| formula | space group | system | method | near-Fermi-level density of states (DOS, window half-width ≈ 0.2 eV) [states/eV per atom] |
|---|---|---|---|---|
| Hf3TiN4 | Pm-3m | +3% biaxial strain in the (001) plane | SCAN | 0.389 |